Calculated properties

We ran RPBE//rev-vdW-DF2 on Ni(CH2CHCH2)2* → Ni(CH2CHCH2)* + CH2CHCH2* on NiSi2(111) with Si termination and a CH2CHCH2 precoverage of 5.2 per nm² (slab area 1.15 × 10⁻¹⁴ cm² per cell) (remark: the layer has a lower arrangement that the search missed; the layer rearranges into a higher form than its reference, and a lower one may exist; the search may have missed a lower arrangement of the layer; it binds differently on the clean surface) and found that its ETS(covered) − ETS(clean), both relative to the gas phase is 3.70 eV.

We ran rev-vdW-DF2 on SiHCl2(ads) on NbSi2(10-12) with Si termination and a precoverage of 13.7 Si/nm² (slab area 1.53 × 10⁻¹⁴ cm² per cell) (remark: the surface itself rearranges; the layer has a lower arrangement that the search missed) and found that its q_ads (Bader) is -0.23 e, its ΔWF on adsorption is 0.24 eV and its largest harmonic frequency of the adsorbed species is 2158 cm^-1.

When EtOH adsorbed on bare tetragonal SrTiO3(001), SrO-ended (coverage 0.83 per nm², reacted: split into C2H5O (on Sr) and H (on O), 1 O-H bond opened) is calculated with rev-vdW-DF2//r2SCAN+rVV10 (remark: not checked against measurements; the real surface's reconstruction is left out), the reactive chemisorption energy, gas-phase reference (negative = exothermic) is -1.46 eV.

When the gas-phase abstraction Ir(Me-amd)(CO)2 + O → Ir(CH3NC(CH2)NCH3)(CO)2 + OH (Me-amd: N,N'-dimethylacetamidinate) is calculated with ωB97X-D3(BJ), the ΔS‡ for the triplet channel referenced to the isolated reactants (T = 298 K, p = 1 bar) is -169.4 J/(mol K) and the ZPE(TS) − ZPE(separated reactants) for the triplet channel is -8.4 kJ mol⁻¹.